- MoSnSe₄ (#44): PBEsol+DMFT max. long-lived d moment (PM state) 1.060 μB, largest unscreened (instantaneous) d-shell local moment 1.978 μB